DFT results

CsSrI$_3$ (P1) by PET-OMat-S (machine-learned potential) => volume 55.2 Å³ per atom
FePtNi6 (P4/mmm), +4.5% biaxial strain in the (001) plane by PET-OMat-S (machine-learned potential) => volume 11.9 Å³ per atom
GeSiN$_2$O (Cc), Cc configuration, 71% heteroatomic pairs by SevenNet-0+D3(BJ) (machine-learned potential) => volume 12.9 Å³ per atom
SrZrB4C4 (P4/m) by DFT-PBEsol => volume 10.0 Å³ per atom
Cd$_4$S$_2$SeTe (Cm) by SevenNet-0 (machine-learned potential) => volume 29.5 Å³ per atom
Cu$_2$AgSn (Fm$\bar{3}$m) by MACE-MPA-0 (machine-learned potential) => volume 16.1 Å³ per atom
Cd$_6$S$_5$Se (P3m1), under biaxial strain of +0.8% in the (10$\bar{1}$0) plane by optB88-vdW => volume 26.9 Å³ per atom
W$_2$Mo$_2$BP (P2$_1$), +1% [100] uniaxial strain by DFT-r2SCAN => volume 14.1 Å³ per atom
ZnMn$_2$S$_4$ (Fd$\bar{3}$m) by PET-OMat-S (machine-learned potential) => volume 16.9 Å³ per atom
LuOs2Si2 (I4/mmm) by DFT-PBE => volume 16.6 Å³ per atom
Tl$_3$ClBr$_2$ (P$\bar{6}$m2), under biaxial strain of -1.2% in the (0001) plane by PET-MAD-S 1.6 (machine-learned potential) => volume 35.4 Å³ per atom
Hf$_3$S$_2$Se$_3$Te (P3m1), under biaxial strain of -1.2% in the (0001) plane by rev-vdW-DF2 => volume 24.2 Å³ per atom